Formula	Symmetry	Theory	Result
Co3OF5	Amm2	r2SCAN+U	effective electron mass in the c direction 8.9 m₀; conduction-band effective mass along a 42 m₀
RbGa2P5O16	Pc	r2SCAN shifted to the HSE06 gap	refractive index at 24° from [001] at a wavelength of 589 nm 1.57; index of refraction at 46° to the a-axis for a wavelength of 589 nm 1.58; refractive index for 589 nm light polarised parallel to the b-axis 1.59
YFeCo	Imma	r²SCAN	ε″ (interband, 3 eV) 14; ε″ (interband, 5 eV) 6.6
ordered W0.75Mo0.25SeS	P-6m2	r2SCAN+rVV10	number of 5d electrons per tungsten atom in filled states 4.9; centre of gravity of the occupied W 5d states with respect to the top of the valence band -3.71 eV; number of 4d electrons per molybdenum atom in filled states 5.3; centre of gravity of the occupied Mo 4d states with respect to the top of the valence band -2.97 eV; number of 4p electrons per selenium atom in filled states 4.2; centre of gravity of the occupied Se 4p states with respect to the top of the valence band -3.55 eV
Nb12AuSn3	Pmmm	r²SCAN	partial DOS of Nb 4d states at E_F per eV and Nb atom 1.45; partial DOS of Au 5d states at E_F per eV and Au atom 0.37; partial DOS of Sn 5s states at E_F per eV and Sn atom 0.025; partial DOS of Sn 5p states at E_F per eV and Sn atom 0.27
AgBiO3 (silver bismuthate)	Cmmm	HSE	maximum absolute local magnetic moment on Ag (atomic-sphere integration) 0.29 μ_B; maximum absolute local magnetic moment on O (atomic-sphere integration) 0.20 μ_B
RbV2O6H	C2/c	r²SCAN	effective mass of holes at 19° to the bc-plane normal 7.3 m₀; valence-band hole effective mass at an angle of 19° to c 26 m₀; b-axis hole effective mass 48 m₀
Ag5Zn2In2	P-1	r²SCAN	hyperbolic window width 0.00 eV; average interband ε₂ between 800 and 2500 nm 60
HfRh2Zn	P4/mmm	r²SCAN	incompressibility 199 GPa
Hf2ZnB2	Cmmm	r²SCAN	unscreened plasma energy of the conduction electrons 4.04 eV; lowest of the three principal unscreened plasma energies 3.70 eV; lowest bulk plasmon energy 20.14 eV; solar absorptance at zero transmittance 51 %; visible light transmittance of a 10 nm film 27 %; hyperbolic window width 0.00 eV
Cs3BaMn2Br9	P-3m1	r2SCAN+U+rVV10 shifted to the HSE06 gap	direct absorption edge (α = 1 μm⁻¹) 5.04 eV; calculated offset of the absorption onset above the band gap 0.18 eV; direct absorption edge (α = 10 μm⁻¹) 5.29 eV; α at 589 nm (direct transitions only) 0.00 per μm; ideal PCE at 0.5 μm absorber thickness (direct transitions only) 0.0 %
HfZrCuIn	P4mm	r²SCAN	average partial charge on hafnium by Bader partitioning 1.02 e; average partial charge on zirconium by Bader partitioning 1.02 e; average partial charge on copper by Bader partitioning -1.19 e; average partial charge on indium by Bader partitioning -0.85 e